DFT results

r2SCAN run on BaSrAu3 [Cmcm] finished: density of states at the Fermi level with spin-orbit coupling = 0.46 per eV per atom
r2SCAN run on SrIr2Al10 [Cmcm] finished: density of states at the Fermi level with spin-orbit coupling = 0.14 per eV per atom
r2SCAN run on Fe2IrPt2 [Immm] finished: density of states at the Fermi level with spin-orbit coupling = 0.58 per eV per atom, cohesion energy calculated with SO coupling = 5.39 eV per atom
r2SCAN run on RhPtZnGa [Pmmm] finished: density of states at the Fermi level with spin-orbit coupling = 0.22 per eV per atom